Simulation summary

[DFT (PBEsol)] (11-20)-oriented TiNb2N3 surface (P-6m2), slab thickness = 4.4 Å: surface energy = 3.05 J/m²
[r2SCAN meta-GGA] TiWB2 (Pmc21), neutral Ti antisite on the W site, supercell size: 32 atoms: density of states within about 0.4 eV of the Fermi level = 0.223 states/eV per atom
[SevenNet-l3i5+D3(BJ) (machine-learned potential)] ordered In0.5Ga0.5Te0.5S2.5 (P1): formation energy = -0.39 eV per atom
[DFT-LDA] NiAl2O4 (I41/amd), vanadium substitutional on Al, substituted fraction x = 1/8 (remark: doubtful): density of states within about 0.4 eV of the Fermi level = 0.503 states/eV per atom, spin polarisation near the Fermi level = -99.63 %, net spin moment of the cell = 6 μB, largest spin moment on one atom = 1.494 μB
[EAM (force field)] (11-20)-oriented CoPtNi3 surface (R3m), slab thickness = 3.9 Å: surface energy = 2.35 J/m²
[r2SCAN meta-GGA] Sc2Zn3Ge (Fmmm): formation energy = -0.53 eV per atom
[PET-OMat-S (machine-learned potential)] V2Te3 (R-3) (remark: not the ground state): highest zone-centre vibration of the computed cell = 220.3 cm⁻¹
[HISS] (11-20)-oriented CsCaSbBr6 surface (P312), slab thickness = 7.3 Å (remark: doubtful: it includes the strain energy of another functional's geometry): surface energy = 0.12 J/m²
[DFT (PBEsol)] RhGa4Al (I4/mcm): bulk modulus = 104 GPa
[r2SCAN meta-GGA] Ti2Mo5CrN8 (P3m1), B substitutional on N (site 4 of 8), 3.12% B-doped (remark: doubtful): lattice constant a = 2.853 Å, lattice constant c = 22.19 Å, mean distance from the doped site to its 6 nearest neighbours = 2.172 Å, change in volume per atom = 0.815 %
[r2SCAN meta-GGA] HfTaNb4B8 (C2/m): reflectance at 589 nm = 52.99 %, refractive index at 589 nm = 3.321, refractive index at 193 nm = 2.079, extinction coefficient at 193 nm = 2.162
[r2SCAN+rVV10] In2Si2O7 (Fd-3m), Zn substituting for In, 1 in 8: net spin moment of the cell = 1 μB, largest spin moment on one atom = 0.099 μB
[PET-OMat-S (machine-learned potential)] (0 1 0)-oriented Ru3Pt2Ag surface (Cm), slab thickness = 8.1 Å: surface energy = 2.10 J/m²
[GW (G₀W₀@PBEsol)] SnS2 (R-3m): calculated widest gap near the Fermi level = 2.146 eV, calculated gap between filled and empty levels = 2.146 eV [observed: SnS2 (P-3m1): band gap = 2.31 eV]
[DFT (PBEsol)] TiNb14Al (P4/mmm), neutral Ti antisite on the Nb site (site 2 of 5), supercell size: 32 atoms: density of states within about 0.4 eV of the Fermi level = 1.213 states/eV per atom
[WC] (1 1 0)-oriented Hf2ZrNi surface (P4/mmm), slab thickness = 8.9 Å (remark: doubtful: it includes the strain energy of another functional's geometry): surface energy = 1.95 J/m²